DFT-r2SCAN run on Ba7I2F12 in P-6 finished: density = 5.48 g/cm³, energy above competing phases = 23 meV/atom, cohesive energy = 5.18 eV/atom
DFT-r2SCAN run on HfSb2O7 in C2/c finished: volume = 11.8 Å³ per atom
DFT (LDA) run on In2Ti8N7 in P-6m2 finished: volume = 11.0 Å³ per atom
DFT-HSE06 run on RaHfTe3 in Pnma finished: computed least direct gap = 0.53 eV